[HSE06//r2SCAN+rVV10] α-quartz SiO₂(0001) with an initial geminal silanol density of 9.7 OH nm⁻², following HCl adsorption at 4.2 nm⁻², 1.44 nm² cell: E_v of the slab relative to E_vac = -8.96 eV, conduction band minimum of the slab relative to vacuum = -2.38 eV